{"compound": "O vacancy with 2 of its neighboring O swapped for 2 N, near the a-Al2O3/a-In3GaZn2O8 interface", "system": "z = 0.4 Å into amorphous In3GaZn2O8, with z = 0 at interface 1", "method": "r2SCAN meta-GGA", "remark": "one site in one model; shallow levels aren't counted; involves a charge at which two N have bonded as N2 or its anion; includes a wider rearrangement of the stack", "thermodynamically stable charge state with EF at the valence band maximum of amorphous In3GaZn2O8 [e]": 6}
{"compound": "substitutional Ga on an Hf site near the amorphous HfO2/amorphous In3GaZn2O8 interface", "system": "interface 1, depth 1.9 Å into a-HfO2, 8 oxygen neighbors", "method": "HISS", "remark": "one site in one model; shallow levels aren't counted; includes a wider rearrangement of the stack", "thermodynamically stable charge state with EF at the valence band maximum of amorphous In3GaZn2O8 [e]": 1, "most stable charge state when EF lies at the CBM of a-In3GaZn2O8 [e]": -1}